Compound  Symmetry  Functional  Real relative permittivity (n² − k²) at 633 nm  Imaginary part of the dielectric constant at a wavelength of 633 nm
InSn4S5  I4/m  r²SCAN  13  20
Pd7Ca3B2  R-3m, rhombohedral  r²SCAN  -3.9  18
Zn8Si  I4/mmm, tetragonal  r²SCAN  -32  12
CuNiCo  P3m1, trigonal  r²SCAN  -15  24
Ga4Cu4Sr3  I-43m, cubic  r²SCAN  -2.5  20
Zn4IrSc5  P4/mmm, tetragonal  r²SCAN  -0.86  15
Cu2Pt3Sc2  C2/m, monoclinic  r²SCAN  -6.3  19
ZnTi8C4  C2/m, monoclinic  r²SCAN  3.6  14
PtTi2ScN  I4/mcm, tetragonal  r²SCAN  1.9  25
SnLa4PTe2  P2/m, monoclinic  r2SCAN+rVV10  6.3  6.4
Pt2Rh3Mo4  C2/m, monoclinic  r²SCAN  -6.0  39
Ru5MgSi4  P4/mmm, tetragonal  r²SCAN  2.7  9.3
Ag4Ca  I4/m, tetragonal  r²SCAN  -15  12
La2Au4Ga3Al  P-4m2  r²SCAN  -2.6  18
Mg6AlBi  Amm2  r²SCAN  -29  27
Zn3Ag3Mg  P63/m, hexagonal  r²SCAN  -17  9.1
ordered SrIn1.5Ga2.5  P-4m2, tetragonal  r²SCAN  -2.7  26
La2PdPt3Zn4  P-4m2  r²SCAN  -6.1  13
Sn4IrRhBa2  Amm2, orthorhombic  r²SCAN  1.1  9.6
InAg4Ca3  P4/mmm, tetragonal  r²SCAN  -11  9.9
In3Au4Ba2Sb  P-4m2, tetragonal  r²SCAN  -9.8  18
Sn3HgSbAs  P21/m, monoclinic  r2SCAN+rVV10  -29  24
GaPdPt2  Fmmm, orthorhombic  r²SCAN  -2.1  38
Al3AgCa3Si2  P-62m, hexagonal  r²SCAN  13  32